DFT results

clean (001) face of HfO<sub>2</sub> in the monoclinic phase, surface O atom (bonded to 2 Hf; level with the adsorbate-free surface's top heavy atom) beside intact adsorbed SiMe2(NMe2)2, coverage = 0.95/nm2
functional: r2SCAN on r2SCAN+rVV10 geometries
remark: the surface is metastable, as it has a lower form; a bond of the surface opens
O Bader charge (ground state): -1.25 e
O Bader charge (core-hole state, incl. hole charge): -0.75 e

hexagonal lanthanum oxide in P-3m1, Ge substituting for La neighboring H in an interstitial position (Ge<sub>La</sub>–H<sub>i</sub>), charge +2, atom: O with 5 La at 2.40 to 2.81 Å, 3.6 Å from the defect
functional: DFT (r2SCAN)
net Bader charge on O in the ground state: -1.40 e
O Bader charge variation ΔQ with respect to the perfect lattice: 0.04 e

rutile germanium dioxide, Al substituting for Ge neighboring As substituting for Ge (Al<sub>Ge</sub>–As<sub>Ge</sub>), charge 0, atom: O with 1 As at 1.80 Å, 1 Al at 1.91 Å and 1 Ge at 1.93 Å, 1.8 Å from the defect
functional: DFT (r2SCAN)
net Bader charge on O in the ground state: -1.31 e
O Bader charge variation ΔQ with respect to the perfect lattice: -0.02 e

(0001) face of beta-Si<sub>3</sub>N<sub>4</sub> bearing 6.0 NH<sub>2</sub> and 6.0 NH species per square nanometre, O atom (in a molecule with no bond to the surface; bonded to C and Si; one of 3 alike) of intact adsorbed (3-aminopropyl)triethoxysilane, coverage = 0.67/nm2
functional: r2SCAN on r2SCAN+rVV10 geometries
O Bader charge (ground state): -1.40 e
O Bader charge (core-hole state, incl. hole charge): -0.79 e
increase in the adsorbate's Bader electron population with the core hole (an overestimate of the charge transfer): 0.05
range of initial-state O 1s core-level shifts among like atoms (max − min): 0.06 eV

α-cristobalite SiO<sub>2</sub> (101) with silanol number α<sub>OH</sub> = 4.9 nm⁻² (single silanols), O atom (in C4H12NO3Si; bonded to H and O; donating an H bond to O) of the adsorbed product of the step O-SiH2(NEt2)* + O3 → O-SiH2(NEtCHMe-OOOH)* (earlier: SiH2(NEt2)2 binds at O-H and loses NEt2 as HNEt2), coverage = 0.61/nm2
functional: r2SCAN on r2SCAN+rVV10 geometries
remark: the product may have lower forms; less sure, as electrons probably drifted into a level that the hole pulls down
O Bader charge (core-hole state, incl. hole charge): -0.58 e
increase in the adsorbate's Bader electron population with the core hole (an overestimate of the charge transfer): 0.08

bare β-Ga2O3(010), surface O atom (bonded to Ga, and to C of the adsorbate; 0.1 Å below the adsorbate-free surface's top heavy atom) beside reacted hexafluorobutadiene (split into F (on Ga) and C4F5 (on Ga and O)), coverage 0.73 per nm²
functional: r2SCAN on r2SCAN+rVV10 geometries
remark: the surface is metastable, as it has a lower form; other products may be lower
O Bader charge (ground state): -1.25 e
O Bader charge (core-hole state, incl. hole charge): -0.74 e

bare anatase TiO2(101), surface O atom (bonded to 2 Ti, and to Hf of the adsorbate; 0.1 Å above the adsorbate-free surface's top heavy atom; one of 2 alike) beside intact adsorbed HfI4, coverage 0.86 per nm²
functional: r2SCAN on r2SCAN+rVV10 geometries
O Bader charge (ground state): -1.22 e
O Bader charge (core-hole state, incl. hole charge): -0.78 e

sinoite (disilicon dinitride oxide), Sc substituting for Si (Sc<sub>Si</sub>), charge -1, atom: O with 1 Si at 1.59 Å and 1 Sc at 1.91 Å, 1.9 Å from the defect
functional: DFT (r2SCAN)
net Bader charge on O in the ground state: -1.50 e
O Bader charge variation ΔQ with respect to the perfect lattice: 0.14 e

hydroxylated α-Al<sub>2</sub>O<sub>3</sub>(0001) (15.3 bridging OH/nm²), O atom (in a molecule with no bond to the surface; bonded to H and C; accepting 2 H bonds from O, donating an H bond to O) of intact adsorbed BuOH, coverage = 0.73/nm2
functional: r2SCAN on r2SCAN+rVV10 geometries
O Bader charge (ground state): -1.24 e
O Bader charge (core-hole state, incl. hole charge): -0.74 e
increase in the adsorbate's Bader electron population with the core hole (an overestimate of the charge transfer): 0.12

monoclinic HfO<sub>2</sub>(010) sandwiched between TiN(001) electrodes, O atom (bonded to 4 Hf at 2.09 to 2.48 Å; 2.5 Å from the defect's centre; 4.2 Å into the monoclinic HfO2(010) from the electrode's outer plane) at an O vacancy (4.4 Å into the monoclinic HfO2(010) from the electrode's outer plane) in a stack
functional: DFT (r2SCAN)
remark: one small model of the interface; the stack has a lower, rebuilt form
O Bader charge (ground state): -1.40 e
electron gain on the core-hole atom in bands within about 1 eV of the Fermi level: 0.00

Si(100)-(2×1), with one H on each dimer atom, O atom (in C5H7CuO2; bonded to C and Cu; one of 2 alike) of the adsorbed product of the step Si-H* + Cu(acac)2 → Si-Cu(acac)* + Hacac, coverage 0.85 per nm²
functional: r2SCAN on r2SCAN+rVV10 geometries
remark: the product may have lower forms
O Bader charge (ground state): -1.18 e
O Bader charge (core-hole state, incl. hole charge): -0.73 e
increase in the adsorbate's Bader electron population with the core hole (an overestimate of the charge transfer): 0.30

OH/H-terminated Si<sub>0.5</sub>Ge<sub>0.5</sub>(100) (OH on Si and H on Ge of each dimer, alternating sides along the row), O atom (bonded to 2 Si of the surface) of reacted N2O (split into N2 (with no bond to the surface) and O (on Si)), coverage = 0.82/nm2
functional: r2SCAN on r2SCAN+rVV10 geometries
remark: one random arrangement of the alloy; other products may be lower
O Bader charge (ground state): -1.64 e
O Bader charge (core-hole state, incl. hole charge): -0.97 e
increase in the adsorbate's Bader electron population with the core hole (an overestimate of the charge transfer): 0.32

HZO (HfZrO<sub>4</sub>) in Pc, Sr substituting for Hf neighboring Y substituting for Zr (Sr<sub>Hf</sub>–Y<sub>Zr</sub>), polar o-phase, (001) planes stacked Hf/Zr/Hf/Zr, q = -1
functional: DFT (r2SCAN)
q<sub>Bader</sub>(O) for one atom 1.6 Å from the defect center: -0.75 e
q<sub>Bader</sub>(O) for one atom 2.0 Å from the defect center: -1.33 e
q<sub>Bader</sub>(O) for one atom 2.2 Å from the defect center: -1.34 e
q<sub>Bader</sub>(O) for one atom 2.7 Å from the defect center: -1.35 e
Bader charge of one O atom 2.8 Å from the defect center (lower value of the 2 types at that distance): -1.33 e
Bader charge of one O atom 2.8 Å from the defect center (higher value of the 2 types at that distance): -0.75 e

monoclinic zirconia in P2<sub>1</sub>/c, Te substituting for O (Te<sub>O</sub>), charge state +2, at the O site coordinated by 3 Zr at 2.05–2.16 Å
functional: DFT (r2SCAN)
q<sub>Bader</sub>(O) for one atom 4.6 Å from the defect center: -1.33 e

clean (111) surface of iridium, O atom (in C5O5W; bonded to C; O-C 1.14 Å; one of 3 alike) of the adsorbed product of the step W(CO)6 → W(CO)5* + CO*, coverage = 0.98/nm2
functional: r2SCAN on r2SCAN+rVV10 geometries
remark: the product may have lower forms
O Bader charge (ground state): -1.12 e
O Bader charge (core-hole state, incl. hole charge): -0.72 e
increase in the adsorbate's Bader electron population with the core hole (an overestimate of the charge transfer): 0.86
range of initial-state O 1s core-level shifts among like atoms (max − min): 0.12 eV

cubic indium oxide, Mg substituting for In neighboring Mg substituting for In (Mg<sub>In</sub>–Mg<sub>In</sub>), charge 0, on the In site with 6 O at 2.13 to 2.23 Å, atom: O with 1 O at 1.52 Å, 1 Mg at 2.06 Å and 2 In at 2.38 to 2.39 Å, 2.1 Å from the defect
functional: DFT (r2SCAN)
net Bader charge on O in the ground state: -0.76 e
O Bader charge variation ΔQ with respect to the perfect lattice: 0.53 e